First-principles data

* B₂FeMo₂ [P4/mbm, #127], (110) in-plane biaxial strain of +2.4%, no out-of-plane cell relaxation: SevenNet-l3i5 (machine-learned potential) energy relative to the unstrained structure 25.73 meV atom⁻¹, mean in-plane stress σ_∥ (positive = tensile) 15.28 GPa
* AlGa₄InO₁₂Sc₂ [C2, #5], +2% uniaxial deformation along [100], cell otherwise fixed: DFT-PBEsol energy relative to the unstrained structure 2.718 meV atom⁻¹, uniaxial stress (tension positive) 4.537 GPa
* Na2PtC6N6 [P-31m], +0.5% biaxial strain in the (0001) plane: DFT-r2SCAN energy relative to the unstrained structure -0.023 meV atom⁻¹, mean in-plane stress σ_∥ (positive = tensile) 0.106 GPa
* Hf₂S₄Se₆Sn₃ [P3m1, #156], under biaxial strain of -0.75% in the (0001) plane: PET-OMat-S+D3(BJ) (machine-learned potential) energy relative to the unstrained structure 1.220 meV atom⁻¹, mean in-plane stress σ_∥ (positive = tensile) -1.119 GPa
* AuPt₂Sr₆ [P3̄1m, #162], (0001) in-plane biaxial strain of +2.4%, no out-of-plane cell relaxation: optB88-vdW energy relative to the unstrained structure 9.471 meV atom⁻¹, mean in-plane stress σ_∥ (positive = tensile) 1.536 GPa
* PtNiSi2 [Pm], -0.8% biaxial strain in the (001) plane: SevenNet-l3i5 (machine-learned potential) energy relative to the unstrained structure 0.998 meV atom⁻¹, mean in-plane stress σ_∥ (positive = tensile) -1.450 GPa
* CuIO₂Sr₂ [R3̄m, #166], under biaxial strain of -0.8% in the (0001) plane: PET-MAD-S 1.6 (machine-learned potential) energy relative to the unstrained structure 0.960 meV atom⁻¹, mean in-plane stress σ_∥ (positive = tensile) -0.812 GPa
* Sn5SSe3Te [I4mm], +1% uniaxial strain along [001]: DFT-r2SCAN energy relative to the unstrained structure 0.565 meV atom⁻¹, uniaxial stress (tension positive) 0.657 GPa
* O₄SiZn₂-V, (100) in-plane biaxial strain of -3.6%, no out-of-plane cell relaxation: DFT-PBEsol energy relative to the unstrained structure 37.68 meV atom⁻¹, mean in-plane stress σ_∥ (positive = tensile) -17.92 GPa
* Cu₂HgSSe₃Sn [Cm, #8], uniaxial strain ε = -1% along [001]: vdW-DF-cx energy relative to the unstrained structure 0.359 meV atom⁻¹, uniaxial stress (tension positive) -0.468 GPa
* C4H10N2O4 [Pccn], +2% biaxial strain in the (010) plane, other dimensions held: rVV10 energy relative to the unstrained structure 0.894 meV atom⁻¹, mean in-plane stress σ_∥ (positive = tensile) 0.792 GPa
* NiAs-type BaO [P6₃/mmc, #194], under biaxial strain of -1.6% in the (112̄0) plane: rigid-ion Morse (force field) energy relative to the unstrained structure 3.235 meV atom⁻¹, mean in-plane stress σ_∥ (positive = tensile) -1.537 GPa
* In₃Pd₂ [P3̄m1, #164], under biaxial strain of +1.2% in the (0001) plane: DFT-PBEsol (remark: doubtful) energy relative to the unstrained structure 3.230 meV atom⁻¹
* A15 SiV₃, +1.5% uniaxial deformation along [111], cell otherwise fixed: PET-OMAD-S (machine-learned potential) energy relative to the unstrained structure 2.553 meV atom⁻¹, uniaxial stress (tension positive) 4.282 GPa
* Ga₂SnTe [I4̄2d, #122], uniaxial strain ε = +1.5% along [100]: DFT-PBEsol energy relative to the unstrained structure 0.827 meV atom⁻¹, uniaxial stress (tension positive) 0.648 GPa
* AgCu₅P [P4/mmm, #123], under biaxial strain of +1.2% in the (100) plane: MACE-MPA-0 (machine-learned potential) energy relative to the unstrained structure 1.390 meV atom⁻¹, mean in-plane stress σ_∥ (positive = tensile) 1.296 GPa
* C₅H₅ClIN [P2₁/m, #11], uniaxial strain ε = -1.5% along [001]: MACE-MPA-0+D3(BJ) (machine-learned potential) (remark: doubtful: it relaxed to a cell whose proportions differ from the given one's by over 8%) energy relative to the unstrained structure 0.303 meV atom⁻¹, uniaxial stress (tension positive) -0.446 GPa
* tetragonal scheelite BiO₄V, uniaxial strain ε = -2% along [001]: PET-OMAD-S (machine-learned potential) energy relative to the unstrained structure 2.009 meV atom⁻¹, uniaxial stress (tension positive) -2.545 GPa
* AsAt₃P₂Sr₆ [C2/m, #12], uniaxial strain ε = -1% along [100]: DFT-r2SCAN energy relative to the unstrained structure 0.628 meV atom⁻¹, uniaxial stress (tension positive) -0.518 GPa
* Al₅Ni₄Ti [P4/mmm, #123], under biaxial strain of -1% in the (001) plane: SevenNet-0 (machine-learned potential) energy relative to the unstrained structure 0.772 meV atom⁻¹, mean in-plane stress σ_∥ (positive = tensile) -0.945 GPa
* Hf4SnS3Se7 [P3m1], +1.6% uniaxial strain along [1-100], other dimensions held: PET-MAD-S 1.6+D3(BJ) (machine-learned potential) energy relative to the unstrained structure 2.294 meV atom⁻¹, uniaxial stress (tension positive) 1.862 GPa
* C₄H₄GaI₃N₂ [P1̄, #2], under biaxial strain of -0.8% in the (001) plane: r²SCAN+D3(BJ) energy relative to the unstrained structure 0.137 meV atom⁻¹, mean in-plane stress σ_∥ (positive = tensile) -0.139 GPa
* AgAlO₂ [P6₃/mmc, #194], strained +2.25% in shear between [0001] and [112̄0]: MACE-MPA-0 (machine-learned potential) energy relative to the unstrained structure 0.582 meV atom⁻¹, τ_shear 0.719 GPa
* Co₄Ni [Immm, #71], under biaxial strain of -1% in the (100) plane: PET-OMat-S (machine-learned potential) energy relative to the unstrained structure 2.534 meV atom⁻¹, mean in-plane stress σ_∥ (positive = tensile) -3.764 GPa